Task: estimate the DFT-PBE result for the neutral N vacancy (VN) (next to 2 Al) in AlIn$_2$N$_3$ in Cmc2$_1$, orthorhombic (24-atom host supercell).
Answer: largest host-atom relaxation distance 0.362 Å